First-principles data

According to PET-OMAD-S (machine-learned potential), CaHgSr₄ [P4/mmm, no. 123] (remark: without LO-TO splitting) has a highest phonon wavenumber at q = 0 (without LO–TO splitting) of 129 cm-1.